## BaPr2MnS5 in I4/mcm, No. 140
DFT-r2SCAN results
electrons per atom (filled shells, Ba 5p): 6.0
band centre from the valence band top (filled shells, Ba 5p): -12.71 eV
electrons per atom (filled shells, Pr 5d): 1.8
electrons per atom (filled shells, Mn 3d): 5.4
band centre from the valence band top (filled shells, Mn 3d): -2.52 eV
electrons per atom (filled shells, S 3p): 4.9

## CoIr6Zn in C2/m, No. 12
DFT-r2SCAN results
log moment slope with log volume: 1.06
hydrostatic bulk modulus: 310 GPa